[r2SCAN+rVV10] germanium (100) surface, initially bare with p(2×2) buckled dimers, with 12.5 × 10¹⁴ H atoms/cm² adsorbed, A = 1.28 nm² per surface cell (remark: a rebuilt layer, which a real surface needn't reach; from a provisional projection): mean H-Ge ICOHP (added H bonded to 1 Ge) = -6.03 eV, mean H-Ge bond order ICOBI (added H bonded to 1 Ge) = 0.94